When Rb2VTeSe2 in C2/m, monoclinic is calculated with r2SCAN+rVV10, the number of electrons in occupied 4p states per Rb atom is 6.0, the band center ε_4p − E_VBM of occupied Rb states is -11.15 eV, the number of electrons in occupied 3d states per V atom is 3.8, the band center ε_3d − E_VBM of occupied V states is -2.01 eV, the number of electrons in occupied 5s states per Te atom is 1.8 and the band center ε_5s − E_VBM of occupied Te states is -10.08 eV. When Hf15SiO32 in P1, triclinic is calculated with r2SCAN, the splitting of the top two valence bands is 0.03 eV. We ran HSE06 on KTaSiO5 in C2/c and found that its calculated minimum direct energy gap is 5.18 eV, its calculated band gap in the presence of spin-orbit coupling is 5.07 eV and its calculated smallest direct gap including spin–orbit coupling (SOC) is 5.13 eV. We ran r2SCAN + SOC on PON (phosphorus oxynitride) in P3_2, trigonal and found that its valence-band spin splitting is 0.00 meV and its spin splitting of the conduction band is 18 meV. When HfPt12Sn3 in P4/mmm, tetragonal is calculated with r2SCAN, the unscreened plasma energy of the conduction electrons is 1.99 eV, the lowest bare plasma energy over all polarisations is 1.72 eV, the lowest plasmon excitation energy is 22.70 eV, the solar absorptance at zero transmittance is 43 %, the T_lum (film thickness 10 nm) is 11 % and the hyperbolic window width is 0.00 eV. We ran r2SCAN on Sr3Mg2Al7 in R-3m, rhombohedral and found that its shear modulus G is 39.3 GPa, its elastic modulus is 93.8 GPa, its lateral contraction ratio ν is 0.19, its density is 3.00 g/cm³, its bulk modulus B is 50.9 GPa and its universal anisotropy index A^U is 0.01. We ran r2SCAN+rVV10 on Cs3Pr2ErTe6 in C2/m, monoclinic and found that its formation energy from the elements is -1.67 eV per atom. We ran r2SCAN on KPdPaS3 in Cmcm, orthorhombic and found that its volume is 23.8 Å3/atom.